HNMe2 adsorbed on amorphous SiO2 with 2.1 OSiMe3 and 2.1 OH per nm², undissociated, 0.69 molecules/nm² / r²SCAN+rVV10 (remark: distant slab atoms move, so it may depend on the cell's size; one small patch, and a learned potential made the glass; the surface is metastable, as it has a lower form) / shortest hydrogen bond donated by surface O-H groups, H···N distance: 1.52 Å